Compound & Case & Theory & Result \\
\hline
antipolar orthorhombic (Pbca) ZrO₂ doped with 3.12 cat.% Sr, charge-compensated by oxygen vacancies on 1.56% of the O sites & in-plane lattice fixed to the polar phase's (111) plane at +2% biaxial strain, most stable orientation of this phase, one Zr₃₁SrO₆₃ special quasirandom structure & r2SCAN+rVV10 & effective coordination number of Sr 6.6; mean bond length of Sr 2.488 Å; effective coordination number of Zr 6.6; mean bond length of Zr 2.157 Å; effective coordination number of O 3.3; mean bond length of O 2.158 Å \\
Sr-doped monoclinic HfO₂ (P21/c) with Sr on 3.12% of cation sites and charge-compensating vacancies on 1.56% of O sites & in-plane lattice fixed to the polar phase's (111) plane at +3% biaxial strain, most stable orientation of this phase, one Hf₃₁SrO₆₃ special quasirandom structure & r2SCAN+rVV10 & effective coordination number of Sr 5.8; mean bond length of Sr 2.413 Å; effective coordination number of Hf 6.6; mean bond length of Hf 2.126 Å; effective coordination number of O 3.3; mean bond length of O 2.126 Å \\